With DFT (PBEsol), we obtain for the rock-salt rubidium hydride (001) surface in Fm-3m (11.9 Å film) a distance between the film's outermost nuclei of 8.885 Å.

With DFT (PBE), we obtain for the Li2HOI (001) surface in Pnma (13.2 Å film) a distance between the film's outermost nuclei of 12.45 Å and a shortest distance between two atoms of 0.973 Å.

With DFT (PBEsol), we obtain for the (11-20) surface of Na3N in P6/mmm (8.9 Å film) (remark: doubtful) a distance between the film's outermost nuclei of 9.518 Å.

With DFT (PBEsol), we obtain for the (110) surface of lanthanum trihydride (LaH3) in Fm-3m (5.8 Å film) a distance between the film's outermost nuclei of 4.107 Å and a shortest distance between two atoms of 2.147 Å.